Computed values

α-Sn (Fd-3m, no. 227) (pressure: 2 GPa) was studied in LDA, where its N(EF) equals 0.057 states/eV per atom.
V2CO (R-3m, no. 166) (pressure: 3 GPa) was studied in LDA, where its N(EF) equals 0.492 states/eV per atom and its mean Fermi velocity ⟨vF⟩ equals 4.496 10⁵ m/s.
Within r2SCAN, fluorite-type CoSi2 (Fm-3m) is found to have a N(EF) of 0.321 states/eV per atom and a mean Fermi velocity ⟨vF⟩ of 7.950 10⁵ m/s.
Within PBE, Ta2MoHg (Fm-3m) (remark: doubtful) is found to have a N(EF) of 0.237 states/eV per atom and a mean Fermi velocity ⟨vF⟩ of 2.349 10⁵ m/s.
Within PBE, WVO4 (Cmmm) is found to have a N(EF) of 0.429 states/eV per atom, a degree of spin polarisation around EF of 66.36 % and a largest on-site spin moment of 1.678 μ_B.
silver subfluoride (Ag2F) (P-3m1) was studied in PBE, where its N(EF) equals 0.127 states/eV per atom, its arithmetic mean of the Voigt and Reuss shear moduli equals 17.30 GPa, its Young's modulus (Voigt–Reuss–Hill average) equals 48.41 GPa, its elastic stiffness coefficient c11 equals 92.68 GPa, its elastic stiffness coefficient c12 equals 56.96 GPa and its elastic stiffness coefficient c13 equals 70.31 GPa.
Within PBE, CoSb6Te2 (P-62m) is found to have a N(EF) of 0.634 states/eV per atom.
CoSBr (Pmmn, no. 59) (in the RhSBr lattice) was studied in PBE, where its N(EF) equals 0.324 states/eV per atom.
Within r2SCAN, hexagonal Cu5Gd is found to have a N(EF) of 0.596 states/eV per atom and a degree of spin polarisation around EF of 12.36 %.
Within LDA, TiSnS4 (P2/m, no. 10) (in the SnGeS4 lattice) is found to have a N(EF) of 0.184 states/eV per atom.
Ta2NbSi6 (C222) (at 7.5 GPa) was studied in r2SCAN, where its N(EF) equals 0.323 states/eV per atom.
Within PBEsol, Zn2Ta (Fd-3m, no. 227) is found to have a N(EF) of 0.346 states/eV per atom, an arithmetic mean of the Voigt and Reuss shear moduli of 118.8 GPa, a Young's modulus (Voigt–Reuss–Hill average) of 291.9 GPa, an elastic stiffness coefficient c11 of 339.2 GPa, an elastic stiffness coefficient c12 of 99.39 GPa and an elastic stiffness coefficient c44 of 118.0 GPa.